Q: What does r2SCAN+rVV10 give for Tl2Cu2SiTe4 [Ibam]?
A: The formation energy from the elements is -0.17 eV atom⁻¹.